Simulation summary

BaNiO3 (P63cm) by DFT (r2SCAN) → crystal density 6.12 g cm⁻³, energy relative to competing phases -106 meV atom⁻¹, E_coh per atom 5.00 eV atom⁻¹
monoclinic MgP3Te (#4) by r2SCAN+rVV10 with independent particles and HSE06's gap, at long wavelengths → zero-frequency birefringence at the independent-particle level 0.438, static refractive index in the independent-particle approximation 2.80
GaVO3 (P-1), temperature: 300 by Boltzmann equation in the hybrid HSE06 → average frequency-normalised phonon broadening at 300 K at the HSE06 level 0.9 %, wave-like tunneling fraction of κ_L at 300 K from the Boltzmann transport equation with HSE06 0.94 %
hexagonal LaHSe (#187) by r2SCANh → formation energy from the elements -1.8 eV atom⁻¹
La2TiO5 (Pnma) by HSE06+D3 → magnetic moment per atom 0.0 μB/atom
rhombohedral ScAl2MoO6 (#166) by r2SCAN+U → site magnetic moment (max.) 1.78 μB, saturation magnetization 0.00 T, min(E_non-FM) − E_FM -99 meV per magnetic atom
trigonal Ni3GeSi5 (#156) by DFT (r2SCAN) → spectral bandwidth of optical hyperbolicity 0.00 eV, chroma C* 10, CIE 1976 lightness (L*) 74, colour coordinate a* -3, b* -10, lowest principal plasma energy 5.15 eV
monoclinic In2Te3Se2 (#9) by DFT (r2SCAN) → atomic volume 34 A^3/atom
triclinic LiMoOCl2F3 (#2), (01-1) surface by r2SCAN+rVV10 → surface formation energy 0.3 J/m^2
tetragonal AgGaGeSe4 (#82), (001) surface by r2SCAN+rVV10 → surface formation energy 0.4 J/m^2
HfTiNb2O6N2 (P-1) by DFT (r2SCAN) → crystal density 6.88 g cm⁻³, energy relative to competing phases 35 meV atom⁻¹, E_coh per atom 6.95 eV atom⁻¹
TmZrPtAgSn2 (R3m) by hybrid DFT (HSE06) (remark: 4f levels left out) → computed bandgap energy 0.5 eV